DFT results

Q: What does r2SCAN+rVV10 give for Si(OEt)4 adsorbed on α-cristobalite SiO2(101) with 4.9 Si-CH3 per nm² (intact molecule, surface coverage 0.61 nm^-2)?
A: The deformation energy of the surface is 0.06 eV, the deformation energy of the adsorbate is 0.03 eV, the interaction energy of the deformed adsorbate and surface is -0.68 eV and the nonlocal dispersion term of the adsorption energy is -0.52 eV.